Within B3LYP-D4/C-PCM, the transition state in the aqueous oxidation of the Si-Si bond of SiHF-Si on an edge of a ten-atom cage cut from silicon and capped with H, as on a (100) face (a cluster model of silicon) by H2O2 with HCl (3 further explicit waters, etchant at 1 mol/L, its parts already together, one-step oxidation; at this point: 3 Si-O bonds form, Si-Si breaks, O-O breaks and 2 H transfers) is found to have a Si–Si_LG distance (LG: leaving group) of 2.427 Å and an imaginary-mode frequency νi (magnitude) of 441 cm^-1.

Within B3LYP-D4/C-PCM, the second intermediate formed when HF₂⁻ cleaves the Si-Si bond of SiH₂(SiH₃)-SiH₃ (cluster model of silicon) in water (2 further explicit waters, etchant at 1 mol/L, associative path; at this point: with the bond broken and a new group on the center) is found to have a Si–Si_LG distance (LG: leaving group) of 3.006 Å, a Si-F bond length (entering group) of 1.701 Å and an angle of the new bond relative to the bond to the leaving group of 168 deg.

Within B3LYP-D4/C-PCM, transition state 2 for oxidative attack of aqueous H₂O₂ on the Si-Si bond of the Si model cluster SiH₂(SiH₃)-SiH₃ (1 further explicit water, etchant at 1 mol/L, multistep oxidation; at this point: Si-O forms, Si-Si breaks and O-O breaks) is found to have a Si–Si_LG distance (LG: leaving group) of 2.391 Å, an imaginary-mode frequency νi (magnitude) of 148 cm^-1, a d(Si–O) of the forming bond of 2.686 Å and an angle between the incoming and leaving groups at the reaction center of 45 deg.

the second transition state in the aqueous cleavage of the Si-Si bond of Si(OH)3-SiH2CH3 (a cluster model of carbon-doped silicon) by HF2⁻ (3 further explicit waters, etchant at 1 mol/L, associative path; at this point: Si-Si breaks and H transfer) was studied in B3LYP-D4/C-PCM, where its Si–Si_LG distance (LG: leaving group) equals 3.367 Å and its imaginary-mode frequency νi (magnitude) equals 108 cm^-1.

Within B3LYP-D4/C-PCM, the first transition state in the aqueous oxidation of the Si-Si bond of SiH2(SiH3)-SiH3 (a cluster model of silicon) by HO2⁻ (6 further explicit waters, etchant at 1 mol/L, multistep oxidation; at this point: Si-O forms) is found to have a Si–Si_LG distance (LG: leaving group) of 2.344 Å and an imaginary-mode frequency νi (magnitude) of 74 cm^-1.

the third intermediate in the aqueous cleavage of the Si-Si bond of Si(OSiH3)2(SiH3)-SiH3 (a cluster model of silicon under its native oxide) by F⁻ (3 further explicit waters, etchant at 1 mol/L, associative path; at this point: with the bond broken and a new group on the center) was studied in B3LYP-D4/C-PCM, where its Si–Si_LG distance (LG: leaving group) equals 4.219 Å, its Si-F bond length (entering group) equals 1.730 Å and its angle of the new bond relative to the bond to the leaving group equals 131 deg.

Within B3LYP-D4/C-PCM, TS2 for aqueous cleavage of the Si-Si bond of Si(OH)₃-SiF₃ (silicon cluster model) by HF (3 further explicit waters, etchant at 1 mol/L, associative path; at this point: Si-Si breaks) is found to have a Si–Si_LG distance (LG: leaving group) of 2.949 Å and an imaginary-mode frequency νi (magnitude) of 106 cm^-1.

the first transition state in the aqueous cleavage of the Si-Si bond of SiH(OH)-Si on an edge of a ten-atom cage cut from silicon and capped with H, as on a (100) face (a cluster model of silicon) by NH2O⁻ (3 further explicit waters, etchant at 1 mol/L, associative path; at this point: Si-O forms and H transfer) was studied in B3LYP-D4/C-PCM, where its Si–Si_LG distance (LG: leaving group) equals 2.350 Å, its imaginary-mode frequency νi (magnitude) equals 106 cm^-1, its d(Si–O) of the forming bond equals 2.532 Å and its angle between the incoming and leaving groups at the reaction center equals 84 deg.